DFT results

BLYP run on Zn2Cd4Te5Se (Cm) (remark: doubtful: it includes the strain energy of another functional's geometry) finished: energy of mixing ΔE_mix (reference states: Cd6Te5Se and Zn6Te5Se, both in space group Cm) = 7.777 meV/atom